Simulation summary

According to a mean-field microkinetic model on rev-vdW-DF2 (worse than guessing on published processes), thermal ALD of Rh on Rh(111) from Rh(C2H4)2(acac), then NH3 (doses: 10 Pa for 2 s then 100 Pa for 10 s, with 5 s purges, acac: acetylacetonate) (remark: this model missed its lab check; the model has no sink for the precursor's carbon, so any that stays limits growth; saturation is unsure, as dense layers rebuild the surface; no growth of Rh, with solid C favoured; that may be false, as this functional puts deposition too far uphill) has a net areal density of Rh atoms added per cycle at 100 °C of 0.00 atoms/nm² and a net areal density of Rh atoms added per cycle at 200 °C of 0.00 atoms/nm².